Computed values

MACE-MPA-0 (machine-learned potential) run on AlInN2 [P-4m2] finished: polycrystalline shear modulus in the Voigt-Reuss-Hill approximation = 73.46 GPa, Young's modulus E in the Hill approximation = 190.5 GPa, mixing energy relative to InN and AlN in the F4̄3m structure = 46.10 meV per atom, Poisson's ratio (Voigt–Reuss–Hill average) = 0.297, longitudinal acoustic velocity (polycrystalline average) = 6.830 km/s, polycrystalline shear wave velocity = 3.671 km/s
SevenNet-l3i5 (machine-learned potential) run on Hf₂Ge₃SiN₈ [R3̄m, No. 166] finished: polycrystalline shear modulus in the Voigt-Reuss-Hill approximation = 67.73 GPa, Young's modulus E in the Hill approximation = 184.4 GPa, second-order elastic constant C11 = 339.6 GPa, second-order elastic constant C12 = 182.8 GPa, second-order elastic constant C13 = 149.4 GPa, second-order elastic constant C33 = 353.9 GPa
optB88-vdW run on CdPb₃Se₄ [Pm3̄m, No. 221] finished: polycrystalline shear modulus in the Voigt-Reuss-Hill approximation = 25.32 GPa, Young's modulus E in the Hill approximation = 64.41 GPa, Poisson's ratio (Voigt–Reuss–Hill average) = 0.272, longitudinal acoustic velocity (polycrystalline average) = 3.301 km/s, polycrystalline shear wave velocity = 1.849 km/s, elastic-constant Debye temperature TD = 198.5 K
PET-OMAD-S (machine-learned potential) run on HfInC₂ [P2/m, No. 10] finished: polycrystalline shear modulus in the Voigt-Reuss-Hill approximation = 86.98 GPa, Young's modulus E in the Hill approximation = 225.3 GPa, maximum zone-centre phonon frequency ω_max of the modelled cell = 616.0 cm^-1
DFT-PBE run on ordered Mg₀.₅Zn₀.₅O [Cmmm, No. 65] finished: polycrystalline shear modulus in the Voigt-Reuss-Hill approximation = 35.89 GPa, Young's modulus E in the Hill approximation = 97.40 GPa
SevenNet-0 (machine-learned potential) run on Pt2GeSi [Pmn21] finished: polycrystalline shear modulus in the Voigt-Reuss-Hill approximation = 17.87 GPa, Young's modulus E in the Hill approximation = 51.37 GPa
DFT-PBEsol run on Al₆As₃SbP₂ [Cm, No. 8] finished: polycrystalline shear modulus in the Voigt-Reuss-Hill approximation = 39.13 GPa, Young's modulus E in the Hill approximation = 99.58 GPa, maximum zone-centre phonon frequency ω_max of the modelled cell = 421.0 cm^-1, mixing energy relative to Al₂AsSb and Al₂AsP in the R3m structure = 0.225 meV per atom
MACE-MPA-0 (machine-learned potential) run on CoCuO4 [Cmmm] finished: polycrystalline shear modulus in the Voigt-Reuss-Hill approximation = 31.51 GPa, Young's modulus E in the Hill approximation = 88.49 GPa